Task: estimate the r²SCAN on HSE06 geometries result for a calcium dopant on a hafnium site next to lithium in an interstitial position in monoclinic hafnium oxide (P21/c, #14) (charge 0, spin 1/2, about C1 symmetry, nucleus: Hf with 7 O at 2.07 to 2.17 Å, 2.07 Å from the atom with the most spin) (remark: this charge is never the stable one).
Answer: spin density integrated over the atom's Voronoi cell -0.016 electrons

Task: estimate the DD-PBE0 on HSE06 geometries result for F on O's site next to a vacancy of Y in cubic Y2O3 (Ia-3) (charge -1, spin 1/2, on the Y site with 6 O at a mean 2.28 Å, about C1 symmetry, nucleus: Y with 6 O at 2.21 to 2.37 Å, 2.28 Å from the atom with the most spin) (remark: this charge is never the stable one).
Answer: spin density integrated over the atom's Voronoi cell -0.008 electrons